{"compound": "InNbP2Br2", "space_group": "P2/m", "method": "vdW-DF-C09", "calculated band gap [eV]": 0.00}